Hf2Cr4Zn3C3 (C2/c, no. 15); r2SCAN; formation energy -0.34 eV per atom
aluminum monotelluride (C2/m, no. 12); r2SCAN+rVV10; elastic stiffness constant C44 11.3 GPa; elastic stiffness constant C55 10.1 GPa; elastic stiffness constant C66 15.5 GPa; elastic stiffness constant C15 4.4 GPa; elastic stiffness constant C25 5.3 GPa; elastic stiffness constant C35 7.9 GPa
Rb3NaAg2As2 (Pm); HSE06; calculated bandgap 1.46 eV
BaLa2CrO5 (Immm, no. 71); r2SCAN+U; energy separation to the next valence band of the same spin 1.23 eV